First-principles data

We ran r2SCAN+rVV10 on C10H13BrO4S in P-1 and found that its mean electron effective mass is 9.00 electron masses.
We ran r2SCAN+rVV10 on C16H12K2O6 in P2_1/c and found that its mean electron effective mass is 6.30 electron masses.
We ran r2SCAN+rVV10 on Cd3Se2Te in Fdd2 and found that its mean electron effective mass is 0.10 electron masses.
We ran r2SCAN+rVV10 on Np3Rb3S8V in R-3m and found that its mean electron effective mass is 3.60 electron masses.